We ran GGA-PBEsol on the Sn2InNi8 (0 0 1) surface (space group Immm, #71) (film 16.4 angstroms in thickness) and found that its surface energy σ is 2.06 J/m2.

When the Ga2Pt2SrBa (11-20) surface (space group P-3m1, #164) (film 8.7 angstroms in thickness) is calculated with HSE06 hybrid DFT, the calculated band-gap energy is 0.00 eV.

We ran GGA-PBEsol on the (110) surface of Li2CaBr4 (space group C2/m) (8.1 Å film) and found that its calculated direct band gap is 4.490 eV.

We ran HSE06 hybrid DFT on a neutral missing Ga atom (v_Ga) in SnGa2La2 (space group P4/mbm, #127) (30 atoms per supercell) and found that its mean density of states in a window of roughly ±0.4 eV centred on EF is 0.479 states/eV per atom.

We ran SCAN on the HgMgTe2 (11-20) surface (space group P3m1, #156) (film 6.9 angstroms in thickness) (remark: doubtful: it includes the strain energy of another functional's geometry) and found that its surface energy σ is 0.25 J/m2.

When ZrTi2CrN4 (space group R3m, #160) is calculated with HSE06 hybrid DFT, the calculated band-gap energy is 0.00 eV.

We ran MS2 on SnAl4SiTe2 (space group I-4, #82) and found that its calculated band-gap energy is 1.29 eV.

When ScIn3GaN5 (space group R3m) is calculated with GGA-PBEsol, the calculated widest DOS gap near the Fermi level EF is 0.457 eV and the calculated E_LUMO − E_HOMO is 0.457 eV.

When a nanosheet of ZnSnTe2 (space group P6_3mc, #186) (3 layers thick) is calculated with r2SCAN+D3(BJ), the average nearest-neighbor distance ⟨dNN⟩ is 2.703 Å, the vertical height h between the lowest and highest atoms is 22.04 Å and the mean interlayer distance is 8.492 Å.

We ran PET-OMAD-S (machine-learned potential) on the (11-20) surface of BaCuZn2 (space group R-3m) (4.3 Å film) and found that its surface energy σ is 0.77 J/m2.

We ran r2SCAN+rVV10 on a neutral Ni-on-Ti antisite (Ni_Ti) (site 2 of 2) in Ni4Ti3As4 (space group I-42m, #121) (33 atoms per supercell) and found that its total spin magnetic moment of the cell is 2.002 μ_B and its highest spin magnetic moment among all atomic sites is 0.969 μ_B.

When MoHf2Ba3O9 (space group P-3m1, #164) is calculated with SCAN+rVV10, the mean density of states in a window of roughly ±0.4 eV centred on EF is 0.188 states/eV per atom, the spin polarization ratio near the Fermi energy is 99.87 % and the highest spin magnetic moment among all atomic sites is 1.596 μ_B.

We ran r2SCAN meta-GGA on a neutral Hf-on-Ti antisite (Hf_Ti) (site 2 of 3) in VTi3Hf2N6 (space group Pm, #6) (24 atoms per supercell) and found that its spin polarization ratio near the Fermi energy is 6.84 %.

We ran HSE06 hybrid DFT on a neutral Ni-on-Ge antisite (Ni_Ge) in NiYGe (space group Pnma, #62) (24 atoms per supercell) and found that its mean density of states in a window of roughly ±0.4 eV centred on EF is 0.423 states/eV per atom.

When the (100) surface of Na3GaI4 (space group I4/mmm) (16.0 Å film) is calculated with r2SCAN meta-GGA, the electron affinity is 2.44 eV.

When a neutral Sc vacancy in ScRhPt2 (space group P4/mmm) (32-atom cell, from the pure elements) is calculated with PET-OMat-S (machine-learned potential), the defect formation energy is 4.86 eV.